First-principles data

Mg3RhCu2 (space group P-3m1) / AM05 / enthalpy of formation -0.17 eV per atom
PbCd3S2Te2 (space group P3m1) / DFT-PBEsol / conduction-band effective mass 0.17 m₀
SiGe (space group Pmma) / LAK / enthalpy of formation 0.03 eV per atom
MgVO3 (space group Cmcm), (100) plane strained biaxially by +1.6% / HISS / highest spin magnetic moment among all atomic sites 0.788 μ_B / strain energy 6.340 meV atom⁻¹ / mean in-plane normal stress in the tension-positive convention 4.535 GPa
4H-ZnS, ε_[11-20] = -1.2%, uniaxial / Stillinger-Weber (force field) / strain energy 0.620 meV atom⁻¹ / stress along the uniaxial loading direction (positive for tension) -0.867 GPa
PF3 (space group Ama2), under 2 GPa pressure / r2SCAN+D3(BJ) (remark: doubtful) / volume 14.6 Å^3/atom
Cs2SnBr3ClI2 (space group Fmm2) / DFT-HSE06 / calculated band gap 1.85 eV
D03 Fe3Ga, under 4 GPa pressure / DFT-PBEsol (remark: without LO-TO splitting) / highest-frequency Γ mode without LO–TO splitting 295 cm⁻¹